Hg3ZnSTe3 [R3m]; r²SCANh; theoretical smallest direct gap: 0.536 eV
ordered Cd₀.₂₅Hg₀.₇₅Te [Pmn2₁], biaxially strained by -1.5% in the (001) plane; DFT-HSE06; theoretical smallest direct gap: 0.329 eV
ZnCdMnNbO₆ [P1], FM state; DFT-r2SCAN; largest spin moment on one atom: 3.387 μB
MgLi₂SiS₄ [I4̄2m]; MACE-MPA-0 (machine-learned potential); energy of formation: -1.16 eV/atom